DFT results

1. Co2Ni3 in Fdd2: r2SCAN orbital-resolved DOS at E_F for Co 3d (eV⁻¹ per Co atom) 1.00, orbital-resolved DOS at E_F for Ni 3d (eV⁻¹ per Ni atom) 0.89
2. Zr4CuAl in I422: r2SCAN absorptive part of the interband relative permittivity at 0.5 eV 102, absorptive part of the interband relative permittivity at 0.75 eV 58, absorptive part of the interband relative permittivity at 1 eV 58, absorptive part of the interband relative permittivity at 1.25 eV 47, absorptive part of the interband relative permittivity at 1.5 eV 33, absorptive part of the interband relative permittivity at 2 eV 22
3. CaCr2O7 in P21: r2SCAN d_NN(Cr–O) 1.57 Å, d_NN(Ca–O) 2.28 Å
4. Nb2Pd4Pt in C2/m: r2SCAN unscreened Drude ħω_p 3.39 eV, smallest principal Drude plasma energy ħω_p 2.77 eV, energy of the lowest-lying plasmon 22.27 eV, solar-weighted absorptance of an optically thick sample 42 %, visible light transmittance of a 10 nm film 15 %, hyperbolic spectral bandwidth Δ(ħω) 0.00 eV